{"formula": "Ca6GeO8", "sg": "Fm-3m", "case": "neutral lithium in an interstitial position, 30-atom cell, from the pure elements", "xc": "hybrid DFT (HSE06)", "E_f [eV]": 0.1}